With harmonic transition-state theory on optB88-vdW//rev-vdW-DF2, we obtain for the decomposition of surface-bound MoOF to surface-bound MoO and fluorine adatom on Mo(111) (remark: the same calculation in rev-vdW-DF2 missed its lab check on barriers) a log10 k_fwd (s⁻¹) at 200 °C of 8.8, a log10 k_fwd (s⁻¹) at 300 °C of 9.5, a log10 k_fwd (s⁻¹) at 400 °C of 10.1 and a log10 of the site-normalized backward rate constant in s⁻¹ at unit coverages, 300 °C of 10.9. Calculations on Ir(C2H5)(CO)3* + H* → Ir(CO)3* + C2H6* on Ir(111) with harmonic transition-state theory on RPBE//rev-vdW-DF2 (remark: a ligand is bound by another atom than usual; the barrier may be far too high, as the path may not begin at the reactant's lowest pose; only an estimate, as no saddle converged) yield a log10 of the forward rate constant in s⁻¹ at 200 °C, per site at unit coverages of 3.8, a log10 of the forward rate constant in s⁻¹ at 300 °C, per site at unit coverages of 5.6 and a log10 of the forward rate constant in s⁻¹ at 400 °C, per site at unit coverages of 6.8. Calculations on the surface reaction Zn(C2H5)F_ads → ZnF_ads + C2H5_ads over Ru(0001) with harmonic transition-state theory on rev-vdW-DF2 (remark: this method missed its lab check on barriers; the saddle is mainly another motion than the bond's breaking) yield a log10 k_fwd (s⁻¹) at 200 °C of 10.4, a log10 k_fwd (s⁻¹) at 300 °C of 10.7, a log10 k_fwd (s⁻¹) at 400 °C of 10.9, a log10 of the site-normalized backward rate constant in s⁻¹ at unit coverages, 300 °C of 5.3 and a log10 of the fraction of gas-phase collisions with the surface that lead to reaction at 300 °C of 0.0. With harmonic transition-state theory on optB88-vdW//rev-vdW-DF2, we obtain for the decomposition of surface-bound HCHO to surface-bound CH2 and oxygen adatom on W(110) (remark: the same calculation in rev-vdW-DF2 missed its lab check on barriers) a log10 k_fwd (s⁻¹) at 200 °C of 10.4, a log10 k_fwd (s⁻¹) at 300 °C of 10.9, a log10 k_fwd (s⁻¹) at 400 °C of 11.3, a log10 of the site-normalized backward rate constant in s⁻¹ at unit coverages, 300 °C of -4.6 and a log10 of the fraction of gas-phase collisions with the surface that lead to reaction at 300 °C of 0.0.